We ran r2SCAN+U on rhombohedral lanthanum nickel oxide (LaNiO3) [R-3c] and found that its maximum on-site magnetic moment is 1.19 Bohr magnetons, its μ_0M_s is 0.20 T, its magnitude of the spin polarisation of the Fermi-level density of states is 100 % and its energy by which FM order is favored over the best competing order is 36 meV per magnetic atom.
When rhombohedral CEuN2 [R-3m] is calculated with DFT-r2SCAN, the formation energy from the elements is -0.94 eV atom⁻¹.